crystal  space group  case  method  E_vac − EF [eV]
BeIrCa(001) surface  P4/nmm  -  r2SCAN+rVV10  2.72
Au3Zr(011) surface  Pmmn  -  PBEsol  5.01
Ir5Sc3Si2(201) surface  P4/mbm  -  r2SCAN+rVV10  3.98
ThNi4B  P6/mmm  (10-11) surface, no spin  r2SCAN  3.95
Zr3BN  Cmcm  (001) surface  r2SCAN  3.55
GdB(0001) surface  R-3m  -  r2SCAN+rVV10  3.70
Au7SrBa12(11-20) surface  R-3  -  r2SCAN  2.31
BiIn2(11-20) surface  P6_3/mmc  -  r2SCAN+rVV10  4.00
SnTa2(001) surface  I4/mmm  -  r2SCAN  4.67
In2Au2Ba(111) surface  Pnma  -  r2SCAN  3.21
Y3SnN2  P63/mmc  (10-10) surface  r2SCAN+rVV10  2.88
Sn2Au3Ca(102) surface  Pnma  -  r2SCAN  3.85
Zr2N(110) surface  P4_2/mnm  -  PBEsol  3.37
Ni5Zn  Cmmm  (151) surface  r2SCAN  4.63
InZn5Ba5(11-20) surface  P-6m2  -  r2SCAN  2.81
PtMgSi(210) surface  Pnma  -  r2SCAN  4.33